{"compound": "In4SnTe5", "space_group": "I4/mmm", "system": "(100) surface, 6.6 Å film", "method": "HSE06", "remark": "doubtful: it includes the strain energy of another functional's geometry", "E_surf [J/m²]": 0.3}
{"compound": "SnGeTe₂", "space_group": "Cm", "system": "(010) surface, 4.3 Å thick", "method": "SevenNet-l3i5 (machine-learned potential)", "E_surf [J/m²]": 0.2}
{"compound": "In3GaP2Sb2", "space_group": "R3m", "system": "(11-20) surface, 8.6 Å film", "method": "LDA", "remark": "doubtful: it includes the strain energy of another functional's geometry", "E_surf [J/m²]": 0.6}
{"compound": "Ta₅Mo₂", "space_group": "I4/mmm", "system": "(100) surface, 8.1 Å thick", "method": "r²SCAN+SOC", "remark": "doubtful: it includes the strain energy of another functional's geometry", "E_surf [J/m²]": 3.1}